Computed values

MnNi3(100) (I4/mmm), 7.0 Å thick film
functional: DFT-PBEsol
remark: not the ground state
surface energy: 2.52 J/m²

Rh2Ni3 (Immm), (001) surface, 12.8 Å film
functional: HSE12s
remark: doubtful: it includes the strain energy of another functional's geometry
surface energy: 0.79 J/m²

LaAu2ZnGa2(10-10) (P-3m1), 11.4 Å thick film
functional: BEEF-vdW
remark: doubtful: it includes the strain energy of another functional's geometry
surface energy: 0.92 J/m²

V5Si(100) (Cmmm), 4.1 Å thick film
functional: DFT-r2SCAN
surface energy: 2.53 J/m²

In2GaAs3(100) (Cmc21), 4.1 Å thick film
functional: DFT-r2SCAN
surface energy: 0.46 J/m²

MgAgCl3(11-20) (R-3), 6.5 Å thick film
functional: DFT-r2SCAN
surface energy: 0.26 J/m²

Ga3Al2As5(100) (I-4m2), 8.0 Å thick film
functional: DFT-HSE06
surface energy: 0.72 J/m²

Ca2HfIr3 (P63/mmc), (10-10) surface, 9.8 Å film
functional: vdW-DF-C09
remark: doubtful: it includes the strain energy of another functional's geometry
surface energy: 1.87 J/m²

Li3Tl2Br5(010) (C2/m), 8.3 Å thick film
functional: PET-OMat-S (machine-learned potential)
surface energy: 0.13 J/m²

MgMnF4 (C2/c), (001) surface, 7.3 Å film
functional: vdW-DF2
remark: doubtful: it includes the strain energy of another functional's geometry
surface energy: 0.61 J/m²

La2GaN3(001) (C2/c), 11.9 Å thick film
functional: DFT-HSE06
surface energy: 1.31 J/m²

ScAl2Si2(11-20) (P-3m1), 10.3 Å thick film
functional: DFT-PBEsol
surface energy: 1.21 J/m²

Ca2ZnO3(110) (Cmc21), 11.2 Å thick film
functional: rigid-ion Morse (force field)
remark: doubtful: the cells may differ in a second way, such as a distortion that only some of them made, so their differences needn't come from the stated change
surface energy: 1.05 J/m²

Rh5Ge2Si(100) (Pbam), 8.1 Å thick film
functional: DFT-HSE06
remark: doubtful: it includes the strain energy of another functional's geometry
surface energy: 1.85 J/m²

Ag3PTe4(100) (Pmn21), 4.3 Å thick film
functional: SOGGA
remark: doubtful: it includes the strain energy of another functional's geometry
surface energy: 0.40 J/m²

SrAg2SbAs (P4/nmm), (100) surface, 11.5 Å film
functional: DFT-HSE06
remark: doubtful: it includes the strain energy of another functional's geometry
surface energy: 0.62 J/m²

MgY4Te5(001) (I4/m), 9.1 Å thick film
functional: DFT-PBEsol
surface energy: 0.47 J/m²

Cs2PbF2Cl2(100) (I4/mmm), 4.9 Å thick film
functional: PET-MAD-S 1.6 (machine-learned potential)
surface energy: 0.18 J/m²

Ca3MgIn4(110) (P4/mmm), 13.1 Å thick film
functional: r2SCAN+D3(BJ)
remark: doubtful: the cell's symmetry or starting geometry may have kept it from a lower structure
surface energy: 0.76 J/m²

Ta2Co3Cu3(010) (Cm), 9.0 Å thick film
functional: DFT-HSE06
remark: doubtful: it includes the strain energy of another functional's geometry
surface energy: 2.65 J/m²

La8PtAu2 (C2/m), (110) surface, 15.0 Å film
functional: PET-MAD-S 1.6 (machine-learned potential)
surface energy: 0.73 J/m²

rhodium(001), 5.7 Å thick film
functional: optB88-vdW
remark: doubtful: it includes the strain energy of another functional's geometry
surface energy: 2.58 J/m²

Nb2Mo3 (P4/mmm), (110) surface, 6.7 Å film
functional: PET-OMAD-S (machine-learned potential)
surface energy: 2.80 J/m²

Ca2CdO3(001) (Immm), 5.0 Å thick film
functional: r2SCAN+D3(BJ)
surface energy: 1.97 J/m²